Calculated properties

Crystal	Case	Functional	Remark	Result
dissociation of adsorbed Hf(NH)Br$_2$ into adsorbed Hf(NH)Br and Br on the Hf/N-terminated HfN(100) surface	-	harmonic transition-state theory on rev-vdW-DF2	this method missed its lab check on barriers; the program warned about an electronic state	log10 of the rate constant of the forward reaction in s⁻¹ at 200 °C 8.0; log10 of the rate constant of the forward reaction in s⁻¹ at 300 °C 8.7; log10 of the rate constant of the forward reaction in s⁻¹ at 400 °C 9.3; log10(k$_{rev}$/s⁻¹) at 300 °C, per site at unit coverages 8.4
Ir on Pt's site beside a vacancy of S in free-standing monolayer 1T-PtS2	-	rev-vdW-DF2	such values missed their lab check	double acceptor level (-2/-1) above E$_v$ 2.70 eV; double acceptor level (-2/-1) below E$_c$ -0.94 eV; charge-state transition energy E(-1/-2) on the absolute vacuum scale -3.86 eV
low-density amorphous InGaZnO$_4$ (5.24 g/cm³)	In atom (neighbours O at 2.04, 2.09, 2.16, 2.21, 2.38 and 2.43 Å; nearest metal Ga at 3.07 Å), sample 7, generated by quenching, no defect introduced	r2SCAN ΔSCF	not checked against measurements; a learned potential made the glass	In 3d BE shift vs. mean In BE of the defect-free film -0.15 eV
SiOCH, modeled as methylated amorphous SiO$_2$ with 2.8 Si-CH$_3$ and 1.4 OH per nm²	reaction O-[C4H12NSi]* + MoCl5 → O-MoCl4* + [C4H12NSi]Cl at a full inhibitor layer of bis(dimethylamino)dimethylsilane (bound by SiMe2(NMe2)2 + H* → SiC4H12N* + C2H7N; 0.7 per nm²), slab cell with a surface area of 1.45 nm²	HSE06-D3(BJ)//r2SCAN+rVV10	not checked against measurements; its electronic state is in doubt; one patch of a glass that a learned potential made; the adsorbed precursor is ionized, so this holds only at about one per cell; the slab may have a lower form	barrier height measured from the adsorbed state 2.97 eV
gas-phase reaction Pt(CH3)3Cp → Pt(cyclo[CCHCHCHCH])(CH3)2 + CH4	-	RPBE//PBE0-D3(BJ)	not checked against measurements	reaction enthalpy Δ$_r$H at T = 298 K 70.9 kJ/mol
In-Ga-Zn oxide (amorphous, 1:1:4 metal atomic ratio)	Zn atom (bonded to 5 O; 3.81 Å from the defect) at an O vacancy holding two H (charge 0; as two H on metals; the missing O was bonded to 1 Ga and 2 Zn; nearest metals Zn at 1.8 Å, Zn at 1.9 Å, Ga at 2.4 Å, Zn at 3.3 Å and Ga at 3.3 Å)	HSE06 on r2SCAN geometries	such values missed their lab check; a learned potential made the glass; the sign means little, as η is near 1	zinc-67 quadrupolar coupling C_Q -16.4 MHz
interstitial Cu solute atom in amorphous Si:H with c_H = 10 at.%	average of the lowest-energy sites of the cells	HSE06 on r2SCAN geometries	not checked against measurements; a learned potential made the glass; charge or spin leaves the guest in some cells	donor level (0/+1) above E$_v$ 0.95 eV; acceptor level (-1/0) above E$_v$ 0.98 eV
bare germanium (001) wafer surface, 2×1 reconstructed	reaction Ge2H6(g) → Ge2H5* + H* (dissociative adsorption) at the two atoms of one dimer (bare Ge and bare Ge), lateral cell area of 2.56 nm²	transition-state theory on r2SCAN+rVV10	this method missed its lab check on barriers	base-10 logarithm of the per-site rate (s⁻¹, per free site) of barrier crossing from the gas at 1 Torr and 300 °C 1.5; base-10 logarithm of the per-site rate (s⁻¹, per free site) of barrier crossing from the gas at 1 Torr and 400 °C 1.5; base-10 logarithm of the per-site rate (s⁻¹, per free site) of barrier crossing from the gas at 1 Torr and 500 °C 1.5; log10 k (s⁻¹) for barrier crossing from the adsorbed state, 300 °C 7.6; log10 k (s⁻¹) for barrier crossing from the adsorbed state, 400 °C 8.3; log10 k (s⁻¹) for barrier crossing from the adsorbed state, 500 °C 8.8